Simulation summary

According to HSE06-D3//r2SCAN+rVV10, SO2/a-SiO2 with 4.1 surface OH groups per nm² (adsorbed as the whole molecule, 0.69 per square nanometre) (remark: the same calculation in r2SCAN+rVV10 missed its lab check; one small patch, and a learned potential made the glass; the surface is metastable, as it has a lower form; at best metastable, as a reacted form is lower in r2SCAN+rVV10) has an Ead (negative values indicate attraction to the surface) of -0.65 eV.
According to PBEsol (partly with r2SCAN force constants) + T-matrix and Boltzmann transport, antimony replacing indium in ZnInGaO4 (R3m, No. 160) (ordered structure, charge state +2, phonon-carrier scattering neglected, directionally averaged) (remark: the same calculation in r2SCAN missed its lab check on dopants that give free carriers; the defect's scattering is probably a little low; the real, disordered material conducts heat much less well) has a critical defect concentration for a 10% drop in κL at 300 K of 1.2e+20 cm^-3.
According to r2SCAN+rVV10, a cluster of 3 Ag atoms on the bare monoclinic HfO2(-111) surface (not reacted with the substrate) (remark: this method missed its lab check) has an energy of the heaped or upright form less the flat-lying form of 0.32 eV.
According to harmonic transition-state theory on RPBE//rev-vdW-DF2, the surface step TiF4* + H* → TiF3* + HF* on γ-TiAl(110) terminated by Al (remark: may include the slab's own magnetism) has a log10 of the site-normalized backward rate constant in s⁻¹ at unit coverages, 300 °C of 9.6.
At the HSE06 level, an O atom (bonded to 1 Si at 1.62 Å and 2 Zr at 2.18 to 2.23 Å; 0.6 Å into the amorphous SiO2 from the interface) in a stack of a-ZrO2-coated a-SiO2 (remark: one small model of the interface) shows a q_O (IAO, ground state) of -0.87 e.
According to r2SCAN, wurtzite Al0.67Sc0.33N with Mg on 2.08% of the cation sites and Ti on 2.08% of the cation sites (stress-free, one quasi-random Al30Sc16TiMgN48 cell, single domain) (remark: not checked against measurements) has a piezoelectric stress coefficient e33 of 2.52 C m⁻², a piezoelectric stress coefficient e31 of -0.69 C m⁻², a piezoelectric stress coefficient e15 of -0.22 C m⁻² and an effective e31 of a clamped film of -2.32 C m⁻².
At the RPBE//rev-vdW-DF2 level, the reaction Rh(CH2CHCHCH2)(Cp)* → Rh(CH2CHCHCH2)* + (Cp)* on Rh(111) (remark: the saddle has no imaginary mode on a rigid slab; the top lies below the separated reactants or products) shows an activation energy from the adsorbed reactant of -0.03 eV and an apparent activation barrier, referenced to the gas-phase reactant of -0.60 eV.
At the HSE06 + Boltzmann transport with a constant mean free path level, LuCu5 (F-43m, No. 216) (relaxed using the r2SCAN functional) (remark: the same calculation in r2SCAN missed its lab check) shows a Hall carrier concentration nH at 295 K (from the magnitude of the mean RH) of 7.97 ×10²² cm⁻³ and a Hall mobility per nm of mean free path at 295 K of 0.646 cm²/(V s).
At the transition-state theory on optB88-vdW//r2SCAN+rVV10 level, the reaction C4H11N* → C4H8 + H2N* + H* at a full inhibitor layer of butylamine (bound by BuNH2 → C4H11N*; 1.7 per nm²) on non-crystalline Si3N4 with 4.3 surface NH2 and 4.3 surface NH per square nanometer (1.16 nm² periodic slab model) (remark: r2SCAN+rVV10 missed its lab check on layers' densities and losses; its edge-sharing tetrahedra may be unusually reactive; one patch of a glass that a learned potential made; other bonds change too; the slab has a lower form) shows a log10(k_rev/s⁻¹) at 250 °C of -7.0, an EA (Arrhenius) for volatile product desorption at 250 °C of 0.49 eV and a log10 of the desorption rate constant of the gaseous product in s⁻¹ at 250 °C of 11.4.
At the harmonic transition-state theory on rev-vdW-DF2 level, the loss of one H atom from adsorbed HCO to the Mo(111) surface, leaving CO* and H* (remark: this method missed its lab check on barriers) shows a log10 kf(200 °C) in s⁻¹ of 12.9, a log10 kf(300 °C) in s⁻¹ of 13.0, a log10 kf(400 °C) in s⁻¹ of 13.0 and a log10 of the site-normalized backward rate constant in s⁻¹ at unit coverages, 300 °C of 6.7.
According to RPBE//rev-vdW-DF2, the surface reaction CH3* + O* ⟶ CH2* + OH* on the Ru(10-15) slab (remark: not checked against measurements) has a ΔEr (each adsorbed species calculated separately) of 0.40 eV.
At the r2SCAN on HSE06 geometries level, an interstitial fluorine atom next to an interstitial fluorine atom in bixbyite In2O3 (charge -1, spin 1/2, about C1 symmetry, nucleus: O with 3 In at 2.13 to 2.26 Å and 1 F at 2.31 Å, with the most spin) shows a nuclear quadrupole coupling constant of ¹⁷O of -12.3 MHz and a N↑ − N↓ in the atom's Voronoi cell of 0.811 electrons.
At the HSE06-D3(BJ)//r2SCAN+rVV10 level, the reaction O-H* + ZrCp(NMe2)3 → O-Zr(C5H5)(NMe2)2* + HNMe2 (first ligand exchange) on wurtzite-phase ZnO(0001) ALD starting surface with 5.6 bridging hydroxyls (OH) per nm² (1.08 nm² simulation cell) (remark: r2SCAN+rVV10 missed its lab check on barriers; other bonds change too; the polar slab has an unscreened field) shows an activation barrier relative to the adsorbed state of 0.36 eV, a saddle-point energy relative to the separated reactants of -2.11 eV, a reverse barrier from the adsorbed products of 0.52 eV and an energetic span of the reaction path, desorption included (largest rise from any state to a later one) of 0.36 eV.
According to rev-vdW-DF2, the band of the rock of CH3 bonded to Si (the highest in wavenumber of 3 such; 3 modes per cell) at the reacting site after the step O-H* + SiMe3(NMe2) → O-SiMe3* + HNMe2 on Si(100)-(2×1), with one OH and one H on each dimer, and every OH on the same side of the row (1.2 nm² cell) (remark: not checked against measurements; the product may have lower forms) has an out-of-plane IR intensity per cell of 61 km/mol.
At the LAK on r2SCAN geometries level, an O atom (bonded to 4 Ga; to 3 Ga without the defect; 3.80 Å from the defect) at an O vacancy holding two H (charge 0; as two H on metals; the missing O was bonded to 3 Ga; nearest metals Ga at 1.7 Å, Ga at 1.9 Å, Ga at 2.1 Å, Ga at 2.9 Å and Ga at 3.2 Å) in amorphous Ga2O3 (remark: such values missed their lab check; a learned potential made the glass) shows a ¹⁷O quadrupole coupling constant (C_Q) of -3.15 MHz.
According to r2SCAN, an O atom (bonded to 1 In, 1 Ga and 2 Zn at 1.92 to 2.37 Å) in amorphous In-Ga-Zn oxide (In:Ga:Zn = 4:2:3) (defect-free, quenched sample 4) (remark: such values missed their lab check; a learned potential made the glass) has a ¹⁷O quadrupole coupling constant (C_Q) of -2.17 MHz and a ηQ of 0.12.
According to transition-state theory on ωB97M-V//r2SCAN+rVV10 with a CCSD(T) cluster correction, the reaction NH3(g) → NH2* + H* (dissociative adsorption) at the two atoms of one dimer (bare Ge and bare Ge) on otherwise H-passivated Si(001)-2×1 surface (2.36 nm² simulation cell) (remark: r2SCAN+rVV10 missed its lab check on barriers) has a common logarithm of the barrier-crossing frequency per free site, in s⁻¹, from the gas at 1 Torr and 400 °C of 1.4, a common logarithm of the barrier-crossing frequency per free site, in s⁻¹, from the gas at 1 Torr and 600 °C of 1.7, a common logarithm of the barrier-crossing frequency per free site, in s⁻¹, from the gas at 1 Torr and 800 °C of 1.9, a common logarithm of the barrier-crossing frequency per free site, in s⁻¹, from the gas at 1 Torr and 1000 °C of 2.0, a base-10 logarithm of the rate constant (s⁻¹) at 400 °C, with the adsorbed state as the initial state of 3.5 and a base-10 logarithm of the rate constant (s⁻¹) at 600 °C, with the adsorbed state as the initial state of 5.5.
At the scalar-relativistic ωB97M-V level, an isolated pair of neutral Ba atoms (lowest electronic state found, head-on collision, by centre-of-mass energy) (remark: not checked against measurements) shows a distance of closest approach r0 at E = 1 eV of 3.005 Å, a distance of closest approach r0 at E = 3 eV of 2.482 Å, a distance of closest approach r0 at E = 10 eV of 2.102 Å, a distance of closest approach r0 at E = 30 eV of 1.761 Å, a distance of closest approach r0 at E = 100 eV of 1.385 Å and a distance of closest approach r0 at E = 300 eV of 1.045 Å.
According to r2SCAN, a freestanding 1.84 nm (010) film of NiSi (Pnma, No. 62) (slab of 11 atomic layers, ordered F adlayer (3.5 atoms/nm²) on the top surface, 300 K, transport along [001]) (remark: not checked against measurements) has a width-normalised Sharvin conductance GSh/W of 8.71 G₀/nm, a conductance per unit cross-section in the ballistic limit of 0.368 ×10¹⁵ S/m², a bulk-normalized ballistic conductance per area of 0.732, a (σ/τ)/(σ/τ)_bulk at equal constant τ of 0.450 and a fraction of the adsorbate-free film's ballistic conductance along the same lattice direction of 0.836.
According to PBEsol, amorphous Al3Y (melt-quenched) (remark: a learned potential made the glass) has a g(EF) of 0.49 states/(eV atom) and an energy above the P63/mmc crystal of 0.192 eV/atom.
According to PBE0-D3(BJ)/SMD//B3LYP-D4 with no outer waters, the aqueous equilibrium [In(NH2OH)2(H2O)4]³⁺ + NH2OH ⇌ [In(NH2OH)3(H2O)3]³⁺ + H2O (ligand, in any protonation state: hydroxylamine) (remark: the same calculation in ωB97M-V/SMD missed its lab check; the method's mean absolute error on like measurements is 8.8 log units) has a common logarithm of the equilibrium binding constant at 25 °C of 3.8.